DFT results

With ωB97X-D3(BJ), we obtain for the association complex formed by Al(C$_{2}$H$_{5}$)(CH$_{3}$)Cl and Zn(C$_{2}$H$_{5}$)$_{2}$ in the gas phase before they exchange ligands to yield Al(C$_{2}$H$_{5}$)$_{2}$Cl and Zn(C$_{2}$H$_{5}$)(CH$_{3}$) (singlet state) a d(Zn–C) for the bond formed by the reaction of 4.34 angstrom and a Mayer bond order (MBO) of the Zn–C bond created during the reaction of 0.00.